Calculated properties

Crystal, Functional, TS W···N distance (bond cleavage) [Å], Magnitude of the TS imaginary frequency with the slab atoms held fixed [cm⁻¹], net Bader charge of the adsorbate at the transition state [e], Zero-point energy correction to the forward activation energy [eV]
the reaction W(N(CH3)2)2* → W(N(CH3)2)* + N(CH3)2* on W(110), rev-vdW-DF2, 2.97, 199, -0.81, -0.06